{"formula": "PdLi₂", "sg": "P6/mmm, #191", "xc": "DFT-r2SCAN", "formation energy [eV/atom]": -0.34}